According to r²SCAN+rVV10, substitutional B on the Ge site (B_Ge) in GeAs2Te4 (R-3m, rhombohedral) (1 of 4 replaced) has a substitution energy of 2.2 eV.

According to SG4, substitutional Sn on the Ga site (Sn_Ga) in Mg2AgGaTe4 (I-42m, tetragonal) (1 of 4 replaced) has a substitution energy of 0.9 eV.

According to GGA-PBEsol, substitutional Sn on the Si site (Sn_Si) (site 1 of 2) in La2PtAl6Si4 (R-3m, rhombohedral) (1 of 16 replaced) has a substitution energy of 0.5 eV.

According to r²SCAN+rVV10, substitutional Ni on the Pd site (Ni_Pd) in BaCa3Pd (I4mm, tetragonal) (1 of 5 replaced) has a substitution energy of 1.5 eV.

At the HSE level, Mo substituting for Bi in La4GeBiTe2 (P2/m) (1 in 4) shows a substitution energy of 5.1 eV.

At the HSE level, substitutional Mg on the Mo site (Mg_Mo) (15-fold site) in Mo5Si3 (C2/c, monoclinic) (1 of 20 replaced) shows a substitution energy of 1.0 eV.

According to mBEEF, substitutional B on the Te site (B_Te) (12-fold site) in keithconnite (Pd20Te7) (1 of 7 replaced) (remark: doubtful: it includes the strain energy of another functional's geometry) has a substitution energy of 2.0 eV.

According to PET-OMat-S+D3(BJ) (machine-learned potential), substitutional As on the N site (As_N) in AgBC4N4 (P-43m, cubic) (1 of 16 replaced) has a substitution energy of 2.7 eV.

At the PET-OMAD-S (machine-learned potential) level, substitutional S on the P site (S_P) in Ni8In2P (P4/mmm, tetragonal) (1 of 4 replaced) shows a substitution energy of 0.8 eV.

According to r²SCAN, substitutional Hf on the Ca site (Hf_Ca) in CaY2Al9 (R-3m, rhombohedral) (1 of 4 replaced) has a substitution energy of 1.2 eV.

According to HSE, substitutional Hg on the Cu site (Hg_Cu) (site 1 of 2) in enargite (Cu3AsS4) (1 of 12 replaced) has a substitution energy of 1.6 eV.

At the HSE level, substitutional Al on the As site (Al_As) (site 2 of 2) in La6GeAs3S2 (P-1, triclinic) (1 of 9 replaced) (remark: doubtful: it includes the strain energy of another functional's geometry) shows a substitution energy of 4.1 eV.

According to r²SCAN+SOC, substitutional Pb on the As site (Pb_As) in lautite (CuAsS) (Pnma, orthorhombic) (1 of 16 replaced) (remark: doubtful: it includes the strain energy of another functional's geometry) has a substitution energy of 0.2 eV.

According to GGA-PBEsol, Al substituting for Ga in MgGa2SnAs4 (I-42m) (1 in 8) has a substitution energy of -0.3 eV.

At the r²SCAN level, substitutional As on the S site (As_S) (site 1 of 7) in Mg2Zn6S7Se (Pm, monoclinic) (1 of 14 replaced) shows a substitution energy of 2.7 eV.

At the r²SCAN level, substitutional As on the N site (As_N) (next to 1 Al and 3 In) in ordered In0.5Al0.5N (R3m, rhombohedral) (1 of 16 replaced) shows a substitution energy of 4.0 eV.